- Mo(110) (clean surface), MoO2Cl2 adsorbed on a full inhibitor layer of trichloro(propyl)silane (bound by Si(nPr)Cl3 → SiC3H7* + 3 Cl*; 2.0 per nm²), less one molecule per cell,, A = 1.54 nm² per cell: transition-state theory on optB88-vdW//r2SCAN+rVV10 (remark: not checked against measurements; the inhibitors move aside, over an unknown barrier; the reference layer relaxed to a lower form; with estimated vibrations) Arrhenius activation energy for molecular desorption (400 °C) 3.52 eV, 250 °C rate constant for desorption as the intact molecule, as log10(k/s⁻¹) -15.8, 400 °C rate constant for desorption as the intact molecule, as log10(k/s⁻¹) -8.2, 550 °C rate constant for desorption as the intact molecule, as log10(k/s⁻¹) -3.4
- wurtzite GaN with Ca on 8.33% of the cation sites and Sn on 8.33% of the cation sites, stress-free, one quasi-random Ga40Ca4Sn4N48 cell: DFT (PBEsol) (remark: not checked against measurements) electromechanical coupling factor kt² 2.8 %
- surface reaction BI(ads) → B(ads) + I(ads) on Cu(111): harmonic transition-state theory on optB88-vdW//rev-vdW-DF2 (remark: the same calculation in rev-vdW-DF2 missed its lab check on barriers) log10(kf/s⁻¹) at 200 °C 4.7, log10(kf/s⁻¹) at 300 °C 6.0, log10(kf/s⁻¹) at 400 °C 6.9, log10 of the reverse rate coefficient in s⁻¹ per surface site at 300 °C, for unit coverages of the reacting species 9.1
- gaseous C3H6, name: propene: ωB97M-V//ωB97X-D3(BJ) ionisation energy (vertical) 9.79 eV, adiabatic ionization potential 9.44 eV
- H-precovered GaN(0001), reaction GaH(g) → GaH* (adsorption of a growth species), θ_H = 0.75 ML, cell area 1.05 nm²: rev-vdW-DF2//r2SCAN+rVV10 (remark: not checked against measurements) reaction energy for adsorption (negative if exothermic) -2.08 eV
- gas-phase reaction ScCl3(NH2Me) → ScCl3 + MeNH2: a collision-limit estimate on ωB97M(2)//PBE0-D3(BJ) (remark: not checked against measurements) log10(k∞,max/s⁻¹) at 200 °C -1.1, log10(k∞,max/s⁻¹) at 300 °C 2.2, log10(k∞,max/s⁻¹) at 400 °C 4.5
- α-cristobalite SiO2(101) with 4.9 single silanols per nm², O atom (in C10H12HfLaO3; bonded to H, Hf and La) of the adsorbed product of the step Hf-O-H* + LaCp3 → Hf-O-La(C5H5)2* + CpH (earlier: HfCl4 binds at O-H and loses Cl as HCl, then H2O replaces the grafted group's Cl with OH, releasing HCl (three times)), coverage 0.61 per nm²: r2SCAN+rVV10 (remark: the product may have lower forms) d(O–H) 0.96 Å, d(O–Hf) 2.04 Å, d(O–La) 2.53 Å, height above the topmost non-hydrogen atom of the adsorbate-free surface 2.8 Å
- gas-phase ion-pair formation e⁻ + dmap → (CH3)2NCH2C(O)CH3⁺ + H⁻ + e⁻, parent molecule: 1-dimethylamino-2-propoxyl radical: B2GP-PLYP-D3(BJ)//ωB97X-D3(BJ) (remark: not checked against measurements) thermodynamic threshold energy at 0 K 7.58 eV
- CNC(CH3)NC(a) → CNC(CH2)NC(a) + H(a) on CoSi(100)-Co/Si: rev-vdW-DF2 (remark: not checked against measurements) reaction energy at infinite separation of the adsorbed species 0.23 eV
- Al–O bond-breaking reaction of the Al2O3 model cluster Al(OH)2(H2O)-OAl(OH)2(H2O) with AcOH in water, plus 3 explicit H2O, etchant conc. 1 M, route beginning with attachment of the incoming group to the metal: ωB97M-V/SMD//B3LYP-D4 (remark: this method missed its lab check; the change with temperature is unreliable; the metal has fewer neighbors than in many solids, so may react far more easily than its film; the metal may hold too few waters; ωB97M-V's barriers on metals are below measured ones; forms with a further bridge, which can be much lower, were left out) effective activation Gibbs energy at 80 °C (maximum rise above the lowest preceding minimum, reactants included) 55.1 kJ/mol, decadic logarithm of the Eyring–Polanyi rate per bond in s⁻¹ at 80 °C with etchant at 1 mol dm⁻³ 4.7
- (-131) twin interface in monoclinic HfO2: r2SCAN meta-GGA radius of the largest interstitial hole, to the nearest nucleus 2.29 Å
- amorphous In-Ga-Zn oxide (In:Ga:Zn = 1:4:1), O atom (bonded to 3 Ga; 1.72 Å from the defect) at interstitial H (charge -1; as a hydroxyl; nearest metals Ga at 2.4 Å, Ga at 2.4 Å, Ga at 2.4 Å, Ga at 2.5 Å and Ga at 2.8 Å): LAK on r2SCAN geometries (remark: such values missed their lab check; a learned potential made the glass; it may ionize in a larger cell; metals trap two of the electrons, and in HSE06 such forms are almost never as stable as charge +1) C_Q (e²qQ/h) of ¹⁷O 4.03 MHz